Computed values

Crystal & Symmetry & Case & Functional & Remark & Result & experimental value \\
\hline
β-silicon nitride & P6$_{3}$/m & -2.4% isotropic strain within the (0001) plane & WC & - & calculated smallest direct gap 4.096 eV & unstrained Si3N4 (γ, spinel, Fd-3m): band gap 5.05 eV (direct) \\
AgBiNCl & R3m & - & DFT-LDA & - & energy of formation -0.05 eV per atom & - \\
RhNi$_{2}$Cu$_{2}$Al$_{5}$ intermetallic & Cm & +4.5% shear, axes [001] and [010] & PET-OMat-S (machine-learned potential) & - & energy relative to the unstrained cell 5.095 meV/atom; shear stress 2.608 GPa & - \\
indium gallium aluminum nitride (In$_{4}$Ga$_{3}$AlN$_{8}$) & Pm & - & PET-OMAD-S (machine-learned potential) & without LO-TO splitting & top optical phonon 692 cm⁻¹ & - \\